Computed values

We ran r2SCAN on the copper nickel silicide Cu$_2$NiSi (P4/mmm) and found that its copper 3d occupation number per atom is 9.7, its occupied Cu 3d band centre relative to E$_F$ is -3.68 eV, its nickel 3d occupation number per atom is 8.9, its occupied Ni 3d band centre relative to E$_F$ is -2.13 eV, its silicon 3p occupation number per atom is 3.2 and its occupied Si 3p band centre relative to E$_F$ is -4.81 eV.
When SrCa2CuF8 (P-1) is calculated with r²SCAN+U, the copper 3d occupation number per atom is 9.1, the Cu 3d-band center vs. VBM (occupied states) is -2.24 eV, the fluorine 2p occupation number per atom is 5.8 and the F 2p-band center vs. VBM (occupied states) is -1.70 eV.
When the La-Ru-Zn compound La$_2$RuZn (P2$_1$/m) is calculated with r2SCAN, the zinc 3d occupation number per atom is 9.9 and the occupied Zn 3d band centre relative to E$_F$ is -7.30 eV.
We ran r²SCAN+rVV10 on C$_8$H$_{18}$Cu$_2$I$_2$N$_2$ (P2$_1$/c) and found that its nitrogen 2p occupation number per atom is 3.2, its N 2p-band center vs. VBM (occupied states) is -6.07 eV, its hydrogen 1s occupation number per atom is 0.7, its H 1s-band center vs. VBM (occupied states) is -6.25 eV, its copper 3d occupation number per atom is 9.8 and its Cu 3d-band center vs. VBM (occupied states) is -1.52 eV.
We ran r2SCAN on CaFe4Al8 (I4/mmm) and found that its iron 3d occupation number per atom is 6.9, its occupied Fe 3d band centre relative to E$_F$ is -2.36 eV, its aluminum 3p occupation number per atom is 2.4 and its occupied Al 3p band centre relative to E$_F$ is -3.71 eV.
We ran r2SCAN on the Sc-Ru-Ir compound Sc$_3$RuIr$_2$ (P$\bar{3}$m1) and found that its scandium 3d occupation number per atom is 1.9, its occupied Sc 3d band centre relative to E$_F$ is -2.34 eV, its ruthenium 4d occupation number per atom is 7.5, its occupied Ru 4d band centre relative to E$_F$ is -1.79 eV, its iridium 5d occupation number per atom is 8.1 and its occupied Ir 5d band centre relative to E$_F$ is -2.70 eV.
We ran r2SCAN on the Co-Al compound Co$_3$Al$_4$ (R$\bar{3}$m) and found that its cobalt 3d occupation number per atom is 8.0, its occupied Co 3d band centre relative to E$_F$ is -2.42 eV, its aluminum 3p occupation number per atom is 2.3 and its occupied Al 3p band centre relative to E$_F$ is -4.56 eV.
When the Ca-Ag-Al compound CaAgAl$_3$ (I4mm) is calculated with r2SCAN, the silver 4d occupation number per atom is 9.7, the occupied Ag 4d band centre relative to E$_F$ is -5.64 eV, the aluminum 3p occupation number per atom is 2.5 and the occupied Al 3p band centre relative to E$_F$ is -2.90 eV.